At the DFT-r2SCAN level, Ni2Pt2TiSi3 (space group P2) shows a formation energy of -0.5 eV/atom. According to DFT (LDA), monoclinic Tl2HfBr2I4 (space group C2/m) (remark: doubtful: it includes the strain energy of another functional's geometry) has a formation energy of -1.2 eV/atom. According to DFT-r2SCAN, tetragonal HfTiIr4Zn2 (space group I-4m2) has a formation energy of -0.7 eV/atom. According to HSE06+D3(BJ), a 2D form of monoclinic Nb2WS6 (space group C2/m) (1 layer thick) (remark: doubtful: it includes the strain energy of another functional's geometry) has a formation energy of -0.9 eV/atom. According to MACE-MPA-0 (machine-learned potential), hexagonal ScPt5 (space group P6/mmm) has a formation energy of -0.5 eV/atom. According to DFT (LDA), chalcopyrite AgInS2 (space group I-42d) (remark: doubtful: it includes the strain energy of another functional's geometry) has a formation energy of -0.5 eV/atom. According to revTPSS, tetragonal LuTaO4 (space group I4_1/a) (remark: doubtful: it includes the strain energy of another functional's geometry) has a formation energy of -3.2 eV/atom. According to DFT (LDA), AcSbOSe2 (space group P4/nmm) has a formation energy of -1.8 eV/atom. According to SCAN+rVV10, orthorhombic HfPdGa2 (space group Pnma) (remark: doubtful: it includes the strain energy of another functional's geometry) has a formation energy of -0.7 eV/atom. At the DFT-r2SCAN level, triclinic Cu4Hg2Si2S4Te3Se (space group P1) shows a formation energy of -0.3 eV/atom. According to MACE-MPA-0 (machine-learned potential), Ta3TiC4 (space group R-3m) has a formation energy of -0.7 eV/atom. At the PET-OMat-S (machine-learned potential) level, monoclinic CsCl2 (space group C2/m) shows a formation energy of -1.6 eV/atom.